Formula & Space group & System & Method & Remark & Result \\
\hline
fluorinated monoclinic HfO₂(-111) surface (18.3 F/nm²) & - & surface F atom (bonded to Hf, and to Mo of the adsorbate; 0.6 Å below the adsorbate-free surface's top heavy atom) beside intact adsorbed MoO2Cl2, coverage 0.76 × 10¹⁴ cm⁻² & r2SCAN on r2SCAN+rVV10 geometries & the surface is metastable, as it has a lower form; a bond of the surface opens & Bader charge on F in the ground state -0.72 e; Bader charge on core-ionised F, counting the hole's positive charge -0.01 e \\
β-Si₃N₄ (0001) facet functionalized with NH₂ at 6.0/nm² and NH at 6.0/nm² & - & F atom (bonded to Si; one of 2 alike) of intact adsorbed SiF2, coverage 0.67 × 10¹⁴ cm⁻² & r2SCAN on r2SCAN+rVV10 geometries & at best metastable, as a reacted form is lower & Bader charge on F in the ground state -0.88 e; Bader charge on core-ionised F, counting the hole's positive charge -0.05 e; gain in QTAIM electron population of the adsorbate due to the core hole (exaggerates the charge transfer) 0.13; initial-state ΔBE(F 1s) range across like atoms (max − min) 0.17 eV \\
α-Al₂O₃ & R-3c & F-vacancy pair (F_O–v_Al), charge -2, atom: F with 3 Al at 1.87 to 2.09 Å, part of the defect & r²SCAN & - & ground-state Bader charge of F -0.92 e \\
InGaZnO₄ & P2/m & F-N pair (F_O–N_O), Ga and Zn ordered in rows, charge 0, on the O site with 2 Ga at 1.88 to 2.15 Å and 2 Zn at 1.97 Å and the O site with 2 Ga at 1.89 to 1.90 Å and 2 Zn at 1.99 to 2.34 Å, atom: F with 1 Ga at 1.92 Å and 2 Zn at 2.06 to 2.22 Å, part of the defect & r²SCAN & - & ground-state Bader charge of F -0.81 e \\
α-cristobalite SiO₂ (101) with a trimethylsiloxy grafting density of 2.4 nm⁻² and a surface OH density of 2.4 nm⁻² & - & F atom (in C5H2F6O2; bonded to C; one of 6 alike) of reacted hexafluoroacetylacetone (enol) (turned into C6H5F6O2 (with CH3 from the slab, on Si)), coverage 0.61 × 10¹⁴ cm⁻² & r2SCAN on r2SCAN+rVV10 geometries & one of several forms of this termination; other products may be lower & Bader charge on F in the ground state -0.66 e; Bader charge on core-ionised F, counting the hole's positive charge 0.08 e; gain in QTAIM electron population of the adsorbate due to the core hole (exaggerates the charge transfer) 0.10; initial-state ΔBE(F 1s) range across like atoms (max − min) 0.30 eV \\
NiSi(010) (clean surface, Pnma indexing, b = shortest axis) & - & F atom (bonded to C) of intact adsorbed CF, coverage 0.89 × 10¹⁴ cm⁻² & r2SCAN on r2SCAN+rVV10 geometries & the thin slab distorts; the surface is metastable, as it has a lower form; a bond of the surface opens & Bader charge on F in the ground state -0.65 e; Bader charge on core-ionised F, counting the hole's positive charge 0.01 e; gain in QTAIM electron population of the adsorbate due to the core hole (exaggerates the charge transfer) 0.70 \\
clean TiN(100) surface & - & F atom (bonded to C; one of 6 alike) of intact adsorbed hexafluoroacetylacetone (enol), coverage 0.86 × 10¹⁴ cm⁻² & r2SCAN on r2SCAN+rVV10 geometries & at best metastable, as a reacted form is lower & Bader charge on F in the ground state -0.68 e; Bader charge on core-ionised F, counting the hole's positive charge 0.02 e; gain in QTAIM electron population of the adsorbate due to the core hole (exaggerates the charge transfer) 0.36; initial-state ΔBE(F 1s) range across like atoms (max − min) 0.51 eV \\
NbAl3 & I4/mmm & F migration by the interstitial mechanism, at the highest saddle for diffusion in three dimensions, F next to 1 Al & r²SCAN & - & net Bader charge of fluorine -1.02 e; QTAIM atomic basin volume of F 9.2 Å³ \\